DFT results

When CH3NH2 adsorbed on Cu(111) is calculated with rev-vdW-DF2, the ZPE change on adsorption is 0.07 eV, the net QTAIM charge on the adsorbate is 0.10 e, the work function change upon adsorption at one adsorbate per 0.9 nm² is -1.05 eV and the ω$_{max}$ of the adsorbate (harmonic) is 3406 cm⁻¹.